Within r2SCAN meta-GGA, B1 C1 Ti2(1 0 1̄) surface in C2/m, #12 is found to have an E_surf of 2.75 J/m².
Within r2SCAN+rVV10, Be3 Bi2 P4 in P3̄m1, #164 is found to have a formation enthalpy of 0.04 eV/atom.
Within r2SCAN meta-GGA, Au1 Y1 Zn4 in P6̄m2, #187 is found to have a magnetic moment per atom of 0.00 μ_B/atom.
Within HSE06+D3, FeReF7 in P-1 is found to have a mean atomic volume of 13.8 Å³/atom.
Within r2SCAN meta-GGA, Co3 N5 W1 in P3m1, #156 (remark: the magnetic order is undecided) is found to have a magnetic moment per atom of 0.04 μ_B/atom.
Within r2SCAN meta-GGA, CrTaN2 in R-3m is found to have a formation enthalpy of -0.87 eV/atom.
Within r2SCAN meta-GGA, Re3 W1(1 0 2) surface in P4₂/mmc, #131 is found to have an E_surf of 3.29 J/m².
Ca1 Ga2 Ni4(1 0 0) surface in P4₂/mnm, #136 (nonmagnetic calculation) was studied in r2SCAN meta-GGA, where its vacuum work function equals 4.00 eV.
La2CoGa6 in Fm-3m (double counting: fixed, bands: r2scan, kelvin: 600) was studied in r2SCAN+DMFT at 600 K with a fixed double counting, where its relative DMFT spectral weight of the magnetic ions at the poorer gap edge (taken as 0 for no gap or a gap set by a wide band) equals 0.00 %.
Within r2SCAN meta-GGA, Be1 Fe4 Si1 V2 in R3̄m, #166 is found to have a shear elastic modulus of 172 GPa and an E-modulus of 423 GPa.
Hf1 La1 Nb1 O5 in Pbca, #61 was studied in r2SCAN+rVV10, where its magnetic moment per atom equals 0.00 μ_B/atom.
As1 Ba1 Li1 in P6̄m2, #187 was studied in HSE06 hybrid DFT, where its calculated smallest direct gap equals 1.22 eV.